{"formula": "Mo(110) (clean surface)", "case": "tricarbonyl(trimethylenemethane)ruthenium adsorbed on a full inhibitor layer of ethanol (bound by EtOH → C2H5O* + ½ H2; 5.9 per nm²), less one molecule per cell,, cell footprint 1.54 nm²", "xc": "r²SCAN+rVV10", "remark": "not checked against measurements; it binds more strongly between the inhibitors; the reference layer relaxed to a lower form", "molecular ΔE_ads (negative for binding) [eV]": -0.36}
{"formula": "CH3C(CH2)NC(CH3)N adsorbed on Cu(111)", "xc": "RPBE//rev-vdW-DF2", "remark": "the same calculation in rev-vdW-DF2 missed its lab check", "energy of formation from CH4(g), NH3(g) and H2(g) [eV]": 8.01}
{"formula": "diamond cubic Si", "case": "Ru_i, Δμi = 0 for all elements, relative to the elemental phases", "xc": "hybrid DFT (HSE06)", "remark": "a lower state may be missing; a hybrid suits this metal reservoir poorly; not checked against measurements", "midgap formation energy [eV]": 1.33, "q minimizing the formation energy E_f(q) at EF = Eg/2 above the VBM [e]": 0.00, "E_form at the VBM (q = +1) [eV]": 1.20, "E_form at the VBM (q = 0) [eV]": 1.33, "E_form at the VBM (q = -1) [eV]": 2.41}
{"formula": "AlN", "sg": "P63mc, hexagonal", "case": "substitutional Sn on the N site at the (10-10) IDB*, net charge -1 e", "xc": "DFT (r2SCAN)", "tin Bader net charge at the nearest site to the fault plane [e]": -2.75, "nearest-neighbor distance of Sn on the site nearest the fault plane [angstrom]": 2.318, "Q_Bader(Sn), far from the fault [e]": -2.70, "dNN(Sn) far from the fault [angstrom]": 2.324}
{"formula": "a-InGaZnO4 (cooling rate 3 K/ps)", "case": "In atom (bonded to 5 O; 3.74 Å from the defect) at an O vacancy holding one H (charge -1; as H on metal; the missing O was bonded to 2 In and 1 Zn; nearest metals In at 1.8 Å, In at 1.8 Å, Zn at 2.0 Å, Ga at 3.0 Å and Ga at 3.4 Å)", "xc": "LAK on r²SCAN geometries", "remark": "such values missed their lab check, which had only other elements; a learned potential made the glass; metals trap two of the electrons, and in HSE06 such forms are almost never as stable as charge +1", "C_Q(¹¹⁵In) [MHz]": -75}
{"formula": "reaction 13/15 Al3Ta(s) + TaCl5(g) → 5/3 AlCl3(s) + 14/15 Ta2Al(s)", "xc": "RPBE//rev-vdW-DF2", "remark": "this method missed its lab check, putting depositions too far uphill", "ΔE_elec of reaction [eV]": -0.86, "free energy of reaction, ΔGr, at 200 °C and a partial pressure of 1 bar for each gas [eV]": 0.26, "free energy of reaction, ΔGr, at 300 °C and a partial pressure of 1 bar for each gas [eV]": 0.47, "free energy of reaction, ΔGr, at 400 °C and a partial pressure of 1 bar for each gas [eV]": 0.69}
{"formula": "gas-phase ion-pair formation e⁻ + GaMe2(nPr) → GaMe(nPr)⁺ + CH3⁻ + e⁻", "xc": "B2GP-PLYP-D3(BJ)//ωB97X-D3(BJ)", "remark": "not checked against measurements", "0 K thermochemical threshold energy [eV]": 8.93}
{"formula": "reaction 3 Ir(CH2CHCH2)(CO)3(g) + 5 SiH3N(CH3)2(g) → Ir3Si5(s) + 3 CH3CHCH2(g) + 5 CH3NCH2(g) + 9 CO(g) + 17/2 H2(g)", "xc": "rev-vdW-DF2", "remark": "this method missed its lab check, putting depositions too far uphill", "ΔE_elec of reaction [eV]": 5.77, "free energy of reaction, ΔGr, at 200 °C and a partial pressure of 1 bar for each gas [eV]": -6.53, "free energy of reaction, ΔGr, at 300 °C and a partial pressure of 1 bar for each gas [eV]": -8.79, "free energy of reaction, ΔGr, at 400 °C and a partial pressure of 1 bar for each gas [eV]": -11.05}
{"formula": "CH3CH2OH* → CH3CHOH* + H* on Co(0001)", "xc": "RPBE//rev-vdW-DF2", "transition-state energy relative to the adsorbed reactant [eV]": 1.11, "saddle-point energy with respect to the gaseous reactant [eV]": 1.17}
{"formula": "single W adatom on β-Si3N4(0001) with 6.0 Si-H and 6.0 NH per nm²", "case": "including reactions with the surface", "xc": "r²SCAN+rVV10", "remark": "this method missed its lab check; it reacts with the surface, and a lower structure may well be missing", "single-atom adsorption strength relative to the gas-phase atom (higher = more strongly bound) [eV]": 1.99}
{"formula": "amorphous multicomponent oxide with In, Ga and Zn cations in a mole ratio of 4:2:3", "case": "In atom (bonded to 5 O; 3.70 Å from the defect) at an O vacancy holding one H (charge +1; as H on metal; the missing O was bonded to 1 In, 1 Ga and 2 Zn; nearest metals Zn at 1.9 Å, Zn at 2.0 Å, Ga at 2.9 Å, Ga at 3.0 Å and In at 3.7 Å)", "xc": "LAK on r²SCAN geometries", "remark": "such values missed their lab check, which had only other elements; a learned potential made the glass; includes a lasting rearrangement of the glass", "C_Q(¹¹⁵In) [MHz]": 326}
{"formula": "substitutional W on the Al site at the Σ3 (111)[1-10] symmetric tilt grain boundary of CsCl-type RhAl", "case": "one solute per 0.61 nm² of boundary area", "xc": "DFT (r2SCAN)", "remark": "not checked against measurements", "energy change on moving the solute from a substitutional site in bulk RhAl to the most stable segregation site [eV]": -0.53}
{"formula": "Ru", "sg": "P63/mmc, hexagonal", "case": "exchange of a solute Al atom with a neighboring Ru vacancy, migration path of 2.64 Å, initial-to-final site vector (0.33, 0.67, 0.5) in crystal coordinates", "xc": "RPBE", "remark": "not checked against measurements", "activation barrier for the jump [eV]": 0.79}
{"formula": "otherwise clean Si0.25Ge0.75(001)-2×1 with its in-plane lattice constant fixed to that of Si (strain −3.0%)", "case": "reaction H* + H* → H2(g) (recombinative desorption) at neighbouring atoms of two dimers in one row (Si-H and Si-H), cell cross-section 2.36 nm² parallel to the surface", "xc": "rev-vdW-DF2//r²SCAN+rVV10", "remark": "r2SCAN+rVV10 missed its lab check on barriers; a state with two lone dangling bonds may have a lower, spin-polarized form; one random arrangement of the alloy", "forward activation energy [eV]": 1.74, "Eb,rev referenced to the adsorbed products [eV]": 0.35}
{"formula": "unsupported (101) nanosheet comprising 5 cationic layers of t-HfO2 (P42/nmc)", "case": "indices for (a, b, c) = (3.6, 3.6, 5.2) Å, 5 H2O(ads) per 45 Å² on each side", "xc": "r²SCAN+rVV10", "remark": "not checked against measurements", "energy of the parent bulk crystal relative to the bulk monoclinic (P21/c) phase [meV per cation]": 127.8}
{"formula": "gas-phase dissociation Ge(hmds)⁻ → Ge⁻ + hmds", "case": "hmds: bis(trimethylsilyl)amido", "xc": "ωB97M-V//ωB97X-D3(BJ)", "remark": "not checked against measurements", "dissociation energy at 0 K [eV]": 3.37}
{"formula": "gaseous ZrCl2(NSi2H6)", "case": "name: dichloro(disilylamido)zirconium", "xc": "ωB97M-V//ωB97X-D3(BJ)", "remark": "not checked against measurements", "adiabatic EA with rearrangement of the anion [eV]": 1.35}
{"formula": "PdSi", "sg": "Pnma, orthorhombic", "case": "slip on (101) with slip vector [010], interplanar spacing at the slip plane 1.55 Å, lattice parameters b < a < c", "xc": "RPBE on r²SCAN geometries", "remark": "not checked against measurements", "unstable stacking-fault energy, relaxed only along the normal [mJ/m²]": 912}
{"formula": "α-Al2O3", "case": "Ir_i, μ_tot(q = 0) = 1 μB, μ_tot(q = -1) = 0 μB, q = 0 in a metastable atomic configuration", "xc": "HISS", "remark": "one charge is never the lowest (negative U); such values missed their lab check", "emission FWHM at 0 K for electron capture in charge state 0 [eV]": 0.55, "emission FWHM at 0 K for hole capture in charge state -1 [eV]": 0.59}
{"formula": "acac(ads) + NH3(ads) → Hacac(ads) + NH2(ads) on Pt(111)", "case": "Hacac: acetylacetone (enol), acac: acetylacetonate", "xc": "r²SCAN+rVV10//rev-vdW-DF2", "remark": "the same calculation in rev-vdW-DF2 missed its lab check; the barrier may be too low, as DFT didn't follow the whole path", "activation barrier with respect to the separately adsorbed reactants [eV]": 1.07}
{"formula": "surface step SiFI3(ads) → SiFI2(ads) + I(ads) on CsCl-structured RuSi(110) with mixed Ru/Si termination", "xc": "RPBE//rev-vdW-DF2", "remark": "the saddle is mainly another motion than the bond's breaking; the reactant is unbound in this method, so this means little", "transition-state energy relative to the adsorbed reactant [eV]": 0.17}
{"formula": "slab model of the orthorhombic Pca21 ZrO2 (001) surface (free-standing, 6 cation layers)", "case": "polar c axis, 1 HF adsorbed on each surface per 27 Å² cell, surfaces labeled by the as-cut polarization", "xc": "r²SCAN+rVV10", "remark": "not checked against measurements; the film left that phase as it relaxed, and what it became depends on the search", "surface excess energy per unit area relative to the parent crystal and gaseous HF at 0 K, averaged over both sides [J m⁻²]": 0.240, "ΔE vs. bulk m-phase (P21/c) and free HF at 0 K [meV per cation]": 101.3}
{"formula": "Al2Ca", "sg": "Fd-3m", "case": "randomly placed Ca atoms on Al sites, 5.9 per 100 lattice sites, or 9% of the Al sites", "xc": "LDA on PBEsol geometries", "density of states at the Fermi level [states/(eV atom)]": 0.51}
{"formula": "alpha-quartz SiO2", "case": "H_i-Al_Si associate, charge 0, atom: O with 1 Si at 1.59 Å and 1 Al at 1.69 Å, 1.7 Å from the defect", "xc": "r²SCAN ΔSCF", "remark": "such values missed their lab check", "binding-energy shift of the O 1s photoemission peak from its position in the defect-free material [eV]": -1.15, "O 1s initial-state CLS vs. defect-free bulk [eV]": -1.06, "final-state term of the O 1s CLS (referenced to the defect-free bulk) [eV]": -0.09}